Q: What does PBE0-D3(BJ) on r²SCAN+rVV10 geometries give for one triplet O2 molecule in Ta2O5 (amorphous) (remark: not checked against measurements; a learned potential made the glass; the search can miss sites where the gas takes an electron or reacts; in some cells the barrier is only a lower bound for its path, or one of the path's saddles is unconfirmed, so the barrier may be too low, or a lower path may be missing, or the gas only turns or shifts at the saddle, or the top is approximate, as no saddle converged)?
A: The median permeation activation energy EP (5 cells, maximum along the most favorable pathway through the glass, measured from the free gas) is 2.43 eV and the median Ea for diffusion (highest transition state on the easiest route through the glass vs. the most stable site, n = 5 cells) is 2.23 eV.

Q: What does PBE0-D3(BJ) on r²SCAN+rVV10 geometries give for one Cl2 molecule in TiSi2O6 (amorphous) (at one cell's bottleneck, in a ring of 2 Ti, 4 Si and 6 O atoms, centred 2.27 Å from the nearest atom of the undisturbed glass, closest contact Cl to O 2.69 Å) (remark: not checked against measurements; a learned potential made the glass; bonds of the glass change; for the intact gas, which may also react with the glass)?
A: The permeation barrier (highest point on the lowest-barrier path through the glass, relative to the free gas) is 1.67 eV and the migration barrier from the lowest-energy site to the highest saddle point on the most favorable path through the glass is 2.25 eV.

Task: estimate the r²SCAN on r²SCAN+rVV10 geometries result for one H2O molecule in amorphous Si2N2O (at one cell's bottleneck, in a ring of 6 Si, 4 N and 2 O atoms, centred 1.89 Å from the nearest atom of the undisturbed glass, closest contact H to O 1.29 Å) (remark: not checked against measurements; a learned potential made the glass; for the intact gas, which may also react with the glass).
Answer: permeation barrier (highest point on the lowest-barrier path through the glass, relative to the free gas) 3.03 eV and migration barrier from the lowest-energy site to the highest saddle point on the most favorable path through the glass 3.53 eV

Q: What does PBE0-D3(BJ) on r²SCAN+rVV10 geometries give for one CH4 molecule in GeS2 (amorphous) (at one cell's bottleneck, centred 2.28 Å from the nearest atom of the undisturbed glass, closest contact H to S 2.67 Å) (remark: not checked against measurements; a learned potential made the glass; what the saddle joins is unconfirmed; the barrier is only a lower bound for its path; one of the path's saddles is unconfirmed, so the barrier may be too low)?
A: The permeation barrier (highest point on the lowest-barrier path through the glass, relative to the free gas) is 0.77 eV and the migration barrier from the lowest-energy site to the highest saddle point on the most favorable path through the glass is 1.09 eV.

Q: What does r²SCAN on r²SCAN+rVV10 geometries give for one HF molecule in borosilicate glass (BSG) with 4 B atoms per 15 Si atoms (Si30B8O72 cell) (at one cell's bottleneck, in a ring of 8 Si, 2 B and 10 O atoms, centred 2.1 Å from the nearest atom of the undisturbed glass, closest contact H to O 1.46 Å) (remark: not checked against measurements; the glass is a bond-switching model)?
A: The permeation barrier (highest point on the lowest-barrier path through the glass, relative to the free gas) is 0.29 eV and the migration barrier from the lowest-energy site to the highest saddle point on the most favorable path through the glass is 0.67 eV.

Task: estimate the rev-vdW-DF2 on r²SCAN+rVV10 geometries result for one Kr atom in InGaZnO4 (amorphous) (at one cell's bottleneck, centred 1.62 Å from the nearest atom of the undisturbed glass, closest contact Kr to Zn 2.59 Å) (remark: not checked against measurements; a learned potential made the glass; bonds of the glass change; a lower path may be missing).
Answer: permeation barrier (highest point on the lowest-barrier path through the glass, relative to the free gas) 4.68 eV and migration barrier from the lowest-energy site to the highest saddle point on the most favorable path through the glass 2.53 eV

Q: What does rev-vdW-DF2 on r²SCAN+rVV10 geometries give for one H2O molecule in a-SiCN:H with 21 at.% H (modeled as Si46N32C26H28) (at one cell's bottleneck, in a ring of 10 Si, 6 C and 4 N atoms, centred 1.71 Å from the nearest atom of the undisturbed glass, closest contact H to H 1.60 Å) (remark: not checked against measurements; the glass is a bond-switching model; for the intact gas, which may also react with the glass)?
A: The permeation barrier (highest point on the lowest-barrier path through the glass, relative to the free gas) is 0.08 eV and the migration barrier from the lowest-energy site to the highest saddle point on the most favorable path through the glass is 1.09 eV.

Q: What does r²SCAN on r²SCAN+rVV10 geometries give for one Ne atom in ZrSiO4 (amorphous) (at one cell's bottleneck, in a ring of 2 Zr, 4 Si and 6 O atoms, centred 1.61 Å from the nearest atom of the undisturbed glass, closest contact Ne to O 2.32 Å) (remark: not checked against measurements; a learned potential made the glass)?
A: The permeation barrier (highest point on the lowest-barrier path through the glass, relative to the free gas) is 1.35 eV and the migration barrier from the lowest-energy site to the highest saddle point on the most favorable path through the glass is 1.40 eV.